Computed values

W(110) (clean surface), surface W atom (bonded to 10 W, and to C of the adsorbate; level with the adsorbate-free surface's top heavy atom; one of 2 alike) beside intact adsorbed PhSH, adsorbed at a surface density of 0.88 × 10¹⁴ per cm² by r2SCAN+rVV10 (remark: at best metastable, as a reacted form is lower) -> shortest W–W bond 2.66 Å, longest W–W bond length 3.19 Å, d(W–C_ads) 2.45 Å